Simulation summary

| Crystal | Space group | Case | Method | Surface V_O formation energy [eV] |
|---|---|---|---|---|
| monoclinic Gd2MoO6 | - | - | DFT (r2SCAN) | 3.81 |
| yttrium iron garnet (Y3Fe5O12) | - | - | r²SCAN+U | 1.73 |
| BaV3O8 | P2_1/m, monoclinic | - | DFT (r2SCAN) | 2.85 |
| Li7W5O16 | P-1, triclinic | element: O | r²SCAN+U | 4.49 |
| CaV3O8 | P21/m | element: O | r²SCAN+U | 2.49 |
| Li3CoFe2O6 | C2/m | - | DFT (r2SCAN) | 3.04 |
| double perovskite Ba2MnMoO6 | - | - | r²SCAN+U | 2.95 |
| SbB3O6 | C2, monoclinic | - | DFT (r2SCAN) | 4.28 |
| ZnV3O7 | Pnma | - | r²SCAN+U | 3.21 |
| BaV10O17 | C2/c, monoclinic | - | r²SCAN+U | 4.14 |
| ScTi2O5 | Cc, monoclinic | - | r²SCAN+U | 4.67 |
| Y2Si2O7 | P2_1/m, monoclinic | - | DFT (r2SCAN) | 5.72 |
| Gd2Mo2O7 | I4_1/a, tetragonal | - | r²SCAN+U | 3.71 |
| BaZrTeO6 | P312, trigonal | element: O, face: (1 1 0) | DFT (r2SCAN) | 0.59 |
| CaZrV2O8 | I-4m2 | - | DFT (r2SCAN) | 3.80 |
| monoclinic Sr2CdWO6 | - | element: O, face: (0 1 0) | r²SCAN+U | 3.31 |
| BaV2O6 | C222, orthorhombic | - | DFT (r2SCAN) | 2.99 |
| Hf3GeO8 | I-42m, tetragonal | - | DFT (r2SCAN) | 3.46 |
| NaMgBO3 | C2/c, monoclinic | - | DFT (r2SCAN) | 6.04 |
| Ba2Sc2O5 | Pbam | - | DFT (r2SCAN) | 6.06 |
| Cs2CaV2O7 | P21/c | - | r²SCAN+U | 4.24 |
| CuMnO2 | C2/m, monoclinic | - | r²SCAN+U | 4.00 |
| Li4Ni3V3Sb2O16 | Cm | - | r²SCAN+U | 2.72 |
| CaSnO3 | Pnma, orthorhombic | element: O, face: (0 1 0) | DFT (r2SCAN) | 2.82 |
| V3O5 | P2/c | - | r²SCAN+U | 3.36 |
| Fe7Si4O16 | P2_1/c, monoclinic | - | r²SCAN+U | 4.41 |
| Mn13Al4Ge2Sb2O28 | C2/m, monoclinic | - | r²SCAN+U | 4.24 |
| BaLu2O4 | Pnma, orthorhombic | - | DFT (r2SCAN) | 5.64 |
| tetragonal Pr2NiO4 | I4/mmm, tetragonal | - | r²SCAN+U | 5.19 |
| ScVO3 | Ibca, orthorhombic | element: O | r²SCAN+U | 5.33 |
| Li4Co3Mn(PO4)4 | Pm, monoclinic | - | r²SCAN+U | 4.41 |
| β-ThSiO4 | - | - | DFT (r2SCAN) | 5.82 |